Calculated properties

DFT-PBEsol gives a neutral sodium-site vacancy (VNa) in sodium bifluoride (NaHF2) in Pnnm (32-atom supercell) a mean outward shift of the defect site's first shell of neighbours of 0.230 Å and a largest shift of a host atom of 0.256 Å.
DFT-r2SCAN predicts that a neutral sulfur-on-tellurium antisite defect (STe) in Cd2HgS2Te in Imm2 (30-atom supercell) has a mean outward shift of the defect site's first shell of neighbours of -0.212 Å and a largest shift of a host atom of 0.239 Å.
DFT-r2SCAN gives a neutral zinc-site vacancy (VZn) in Rh3Sr2Zn in R-3m (24-atom supercell) a mean outward shift of the defect site's first shell of neighbours of 0.080 Å and a largest shift of a host atom of 0.127 Å.
DFT-r2SCAN predicts that a neutral strontium-site vacancy (VSr) in MgPt2Si2Sr in P-3m1 (54-atom supercell) has a mean outward shift of the defect site's first shell of neighbours of 0.013 Å and a largest shift of a host atom of 0.085 Å.
DFT-r2SCAN gives a neutral Al vacancy in Zn7Al in C2/m (32-atom cell) a mean outward shift of the defect site's first shell of neighbours of -0.056 Å and a largest shift of a host atom of 0.077 Å.
DFT-r2SCAN predicts that a neutral tin-site vacancy (VSn) (site 1 of 3) in BRh6Sn4 in P6_3/mmc (44-atom supercell) has a mean outward shift of the defect site's first shell of neighbours of 0.049 Å and a largest shift of a host atom of 0.143 Å.
DFT-r2SCAN gives a neutral copper-on-gallium antisite defect (CuGa) in CuGaHg2Se4 in I-42m (32-atom supercell) a mean outward shift of the defect site's first shell of neighbours of -0.041 Å and a largest shift of a host atom of 0.087 Å.
DFT-r2SCAN gives a neutral ruthenium-site vacancy (VRu) in InRuZr6 in R-3 (32-atom supercell) a mean outward shift of the defect site's first shell of neighbours of -0.126 Å and a largest shift of a host atom of 0.134 Å.
DFT-r2SCAN gives a neutral germanium-on-calcium antisite defect (GeCa) in Ca4GeSe5 in I4 (30-atom supercell) a mean outward shift of the defect site's first shell of neighbours of -0.016 Å and a largest shift of a host atom of 0.186 Å.
DFT-r2SCAN predicts that a neutral aluminum-site vacancy (VAl) (site 1 of 2) in Al3As5B2 in I-4m2 (50-atom supercell) has a mean outward shift of the defect site's first shell of neighbours of -0.251 Å and a largest shift of a host atom of 0.347 Å.
r2SCAN+D3(BJ) predicts that a neutral sulfur-site vacancy (VS) (site 2 of 5) in Hf2S5Se3Ti2 in Pm (24-atom supercell) (remark: doubtful: the cell, or its vacuum, may be too small for this result) has a mean outward shift of the defect site's first shell of neighbours of 0.242 Å and a largest shift of a host atom of 0.350 Å.
DFT-PBEsol gives a neutral Pd-on-Hf antisite in Hf2VPd9 in P4/mmm (24-atom cell) a mean outward shift of the defect site's first shell of neighbours of 0.013 Å and a largest shift of a host atom of 0.127 Å.
DFT-r2SCAN gives a neutral platinum-on-bismuth antisite defect (PtBi) in BiPtSb in P2_13 (24-atom supercell) a mean outward shift of the defect site's first shell of neighbours of -0.098 Å and a largest shift of a host atom of 0.327 Å.
DFT-r2SCAN predicts that a neutral magnesium-site vacancy (VMg) in La3MgO in Pm-3m (40-atom supercell) has a mean outward shift of the defect site's first shell of neighbours of 0.009 Å and a largest shift of a host atom of 0.012 Å.
DFT-r2SCAN gives a neutral lanthanum-on-tin antisite defect (LaSn) in AgLa5Sn2 in I4/mmm (32-atom supercell) a mean outward shift of the defect site's first shell of neighbours of 0.058 Å and a largest shift of a host atom of 0.152 Å.
DFT-r2SCAN predicts that a neutral boron-site vacancy (VB) (site 2 of 3) in chromium diboride (CrB2) in P6_3/mmc (48-atom supercell) has a mean outward shift of the defect site's first shell of neighbours of -0.098 Å and a largest shift of a host atom of 0.098 Å.